* Ru (space group P6_3/mmc), Ga randomly substituted for Ru, 3.1 per 100 lattice sites: PBEsol typical d_NN(Ga–Ga) 3.72 Å, typical separation of Ga from its nearest Ru neighbour 2.65 Å, typical d_NN(Ru–Ru) 2.61 Å